tetragonal Rb2OsBr6 (space group #139) was studied in HSE06, where its theoretical E_gap equals 1.38 eV.
Within r²SCAN+rVV10, monoclinic C6H7N3O2 (space group #14) is found to have a theoretical E_gap of 2.07 eV.